Simulation summary

| formula | space group | system | theory | remark | result |
|---|---|---|---|---|---|
| Ta self-diffusion along the Σ5 (310)[001] symmetric tilt grain boundary in bcc Ta | - | - | r²SCAN | this method missed its lab check | activation energy including any defect formation (along [001]) 1.77 eV; activation energy including any defect formation (along [1-30]) 1.77 eV; activation energy in the easiest direction minus the bulk's -2.12 eV |
| Si(001)-(2×1) surface terminated with hydrogen except at the reaction site | - | band of the umbrella of GeH3 bonded to Ge (mixed with the umbrella of GeH3 bonded to Si; one mode per cell) at the reacting site after the step Ge2H6(g) → GeH3* + GeH3* (at neighbouring atoms of two dimers in one row (bare Si and bare Ge)), computational cell 2.4 nm² in area | PBEsol | not checked against measurements; the product may have lower forms | infrared intensity (per cell, field normal to the surface) 2.0 km/mol |
| bare CoSi₂(111) slab whose topmost trilayer is Si–Co–Si | - | Cl atom (in Cl3Ti; bonded to Ti, and to Si of the surface; one of 2 alike) of reacted TiCl4 (split into Cl3Ti (on Co and Si) and Cl (on Co and Si)), adsorbed at an areal density of 0.91/nm² | r2SCAN+rVV10 | other products may be lower | bond length Cl-Ti 2.51 Å; bond length Cl-Si (to the surface) 2.22 Å; height above the adsorbate-free surface's top heavy atom 2.2 Å |
| α-quartz SiO2 | P3221 | Pd on Si's site, net spin 1 μB at charge -1 and 0 μB at charge -2, in a metastable form at charge -2 | DD-r2SCAN | a lower electronic state was found; a lower state was found; such values missed their lab check | vertical emission energy if radiative (electron capture at charge -1) 2.44 eV; vertical photoionization energy (electron release from charge -2) 5.13 eV; vertical emission energy if radiative (hole capture at charge -2) 5.45 eV; vertical photoionization energy (hole release from charge -1) 8.15 eV |